DFT results

According to r2SCAN+rVV10, the etch step (*C)2CH2 + H(g) → (*C)CH3 + *C• (H• breaking the C-C back bond; once the site has reacted with 1 H2) on diamond(100)-(2×1), with one H on each dimer atom (1.01 nm² cell) has a r(C-H) at the TS, bond formed of 1.40 angstrom, a C···C separation in the transition state, a bond that is broken of 1.84 angstrom and a ν_imag of the transition state (lower bound) of 1227 cm^-1.